Simulation summary

InBN₂ in P4̄m2
functional: PET-MAD-S 1.6 (machine-learned potential)
remark: doubtful: the cell and its end members may not have kept one structure
ΔH_mix relative to BN (F4̄3m) and InN (F4̄3m): 649.7 meV per atom